Computed values

According to DFT (r2SCAN), Co₆Zn₂CN (P4/mmm) has a magnetic moment of 0.65 μB/atom.

At the DFT (r2SCAN) level, Ti₅Mn₄Fe (P4/mmm) shows a magnetic moment of 0.39 μB/atom.

According to DFT (r2SCAN), EuNiAl₉ (P6₃/mmc) has a magnetic moment of 0.00 μB/atom.

According to DFT (r2SCAN), ZrAgAu (P2₁/m) has a magnetic moment of 0.00 μB/atom.

At the r²SCAN+rVV10 level, Rb₃CaNp₂S₆ (C2/m) shows a magnetic moment of 0.58 μB/atom.

According to r²SCAN+rVV10, C₁₄H₁₆MnN₂O₆ (P2₁/c) has a magnetic moment of 0.13 μB/atom.

According to r²SCAN+rVV10, SrHgPaBr₆ (P3̄1c) has a magnetic moment of 0.11 μB/atom.

According to DFT (r2SCAN), Fe₆Co (I4/mmm) has a magnetic moment of 2.53 μB/atom.